First-principles data

BaSiAs2 [I-42d] by r2SCAN+rVV10 => mean on site force constant (Ba) 61 N/m, mean on site force constant (Si) 186 N/m, mean on site force constant (As) 132 N/m
BaCa3Ge2 [Pmc21] by r2SCAN meta-GGA => mean on site force constant (Ba) 55 N/m, mean on site force constant (Ca) 59 N/m, mean on site force constant (Ge) 63 N/m